Calculated properties

4H-SiC (P63mc), Cl on C's site next to P on C's site, 4H polytype, charge -1, spin 1/2, on the hexagonal site of C and the quasi-cubic site of C, about C1 symmetry, nucleus: Cl with 2 Si at 2.13 to 2.38 Å, part of the defect, 2.38 Å from the atom with the most spin / r²SCAN on HSE06 geometries (remark: probably depends on the cell's size) / C_Q(³⁵Cl) -21.8 MHz / N↑ − N↓ in the atom's Voronoi cell 0.021 electrons
monoclinic ZrO2 (P21/c), C on O's site next to Cl on O's site, charge 0, spin 1/2, on the O site with 4 Zr at a mean 2.21 Å and the O site with 3 Zr at a mean 2.09 Å, about C1 symmetry, nucleus: Cl with 3 Zr at 2.43 to 2.58 Å, 1 C at 2.49 Å and 3 O at 2.67 to 2.78 Å, part of the defect, 2.49 Å from the atom with the most spin / DD-PBE0 on HSE06 geometries (remark: this charge is never the stable one) / C_Q(³⁵Cl) 13.0 MHz / N↑ − N↓ in the atom's Voronoi cell 0.095 electrons
sapphire (Al2O3), chlorine at the oxygen position paired with zinc at the aluminum position, charge +1, spin 1/2, about C1 symmetry, nucleus: Cl with 3 Al at 2.14 to 2.25 Å and 1 Zn at 2.41 Å, part of the defect, 2.7 Å from the atom with the most spin / HSE06 (remark: the sign means little, as η is near 1) / C_Q(³⁵Cl) 12.8 MHz / EFG asymmetry parameter η 0.91